First-principles data

When CaH2P2O7 in C2/c is calculated with DFT (r2SCAN), the highest polar longitudinal frequency is 2923 cm-1.